Computed values

With SCAN, we obtain for beta-calcium nitride a calculated minimum direct energy gap of 1.296 eV. When Ca3N2 (α, anti-bixbyite, Ia-3) is measured, the band gap is 1.55 eV.

With PBEsol, we obtain for a (112̄0)-oriented surface of beta-uranium disilicide (t_film = 4.0 Å) a near-Fermi-level density of states (DOS, window half-width ≈ 0.2 eV) of 2.072 states/eV per atom, a near-E_F spin polarization of 80.25 % and a max. atomic spin moment m_s of 1.750 Bohr magnetons.

With mBEEF, we obtain for a Ge substitutional on Ga (GeGa) (site 4 of 7) in Ga₇P₃As₄ (space group Imm2) (site fraction 1/14) (remark: doubtful: it includes the strain energy of another functional's geometry) an energy of substitution of 1.87 eV.

With PBEsol, we obtain for a neutral Mn-on-Zr antisite in Hf3Zr3MnSn2 (space group P31m) (27-atom cell) a near-Fermi-level density of states (DOS, window half-width ≈ 0.4 eV) of 0.982 states/eV per atom, a near-E_F spin polarization of -1.00 %, a M_tot per cell of 3.287 Bohr magnetons and a max. atomic spin moment m_s of 3.342 Bohr magnetons.

Calculations on a (100)-oriented surface of AuCuCs₂Cl₂Br₄ (space group I4/mmm) (t_film = 11.2 Å) with HSE06 yield a calculated band gap of 1.49 eV.

With r2SCAN, we obtain for RhIr₃Ca₂ (space group R3̄m) a V/N of 17.8 A^3/atom.

Calculations on La₂PSe (space group C2/c) with optPBE-vdW yield a near-Fermi-level density of states (DOS, window half-width ≈ 0.4 eV) of 0.443 states/eV per atom.

Calculations on a Nb substitutional on Ta (NbTa) (next to 5 Se and 1 Te) in ordered TaWSe₃.₅Te₀.₅ (space group Pm) (site fraction 1/4) with rVV10 yield a near-Fermi-level density of states (DOS, window half-width ≈ 0.4 eV) of 0.513 states/eV per atom.